{"compound": "a-InGaO (In:Ga = 1:2)", "system": "108 O atoms, no defects, quench #4", "method": "LAK on r2SCAN geometries", "remark": "such values missed their lab check; a learned potential made the glass", "mean size of the quadrupole coupling C_Q of ¹⁷O (over all) [MHz]": 4.22, "mean size of the quadrupole coupling C_Q of ¹⁷O (over the 79 bonded to 3 metals) [MHz]": 4.82, "mean size of the quadrupole coupling C_Q of ¹⁷O (over the 27 bonded to 4 metals) [MHz]": 2.37}